compound  case  functional  remark  result
Si_2Ge≡Ge• dangling bond with added Cl, near the SiO2/relaxed Si0.25Ge0.75(001) interface  1.4 Å into the Si0.25Ge0.75 from interface 1  HSE06 hybrid DFT  one site in one model; the site was built around H, so may be tight; a lower structure may be missing; not checked against measurements  ΔE(passivation) with Cl2 molecules as the source or sink of atoms, for εF at midgap in Si0.25Ge0.75 (negative values exothermic) -1.59 eV; ΔEr of passivation by HCl releasing 1/2 H2 (ΔEr < 0 exothermic), EF = midgap of Si0.25Ge0.75 -0.61 eV
complex of added chlorine and a trivalent carbon center (back-bonded to three Si) near the interface in Al2O3-covered 4H-SiC(0001)  1.1 Å into the 4H-SiC from interface 2, the C face, (000-1), of 4H-SiC against Al2O3  HISS  one site in one model; the site was built around H, so may be tight; a lower structure may be missing; the passivant doesn't stay bonded at the defect; the defect moves or rebonds away from this site; its depth differs with its charge; not checked against measurements  defect passivation energy (products minus reactants) for a molecular Cl2 reservoir, with EF midway between the VBM and CBM of 4H-SiC -0.11 eV; passivation energy using HCl, liberating 1/2 H2, negative when exothermic, with EF at gap centre of 4H-SiC 0.91 eV